crystal, system, theory, result
aqueous [Ni(C2H3O2)(OH)(H2O)4], "octahedral, triplet, ligand bound by 1 carboxyl O; ligand, in any protonation state: acetate", B3LYP-D4/C-PCM with no outer waters, r(Ni–O_carboxyl) 2.074 Å; nickel–hydroxide bond length 1.978 Å; shortest bond distance between nickel and an aqua ligand 2.136 Å; longest Ni–OH2 bond length 2.157 Å
[Ni(C2HO4)(H2O)5]⁺(aq), "octahedral, triplet, ligand bound by 1 carboxyl O, protonated at carboxyl O; ligand, in any protonation state: oxalate", B3LYP-D4/C-PCM with no outer waters, r(Ni–O_carboxyl) 2.055 Å; shortest bond distance between nickel and an aqua ligand 2.077 Å; longest Ni–OH2 bond length 2.097 Å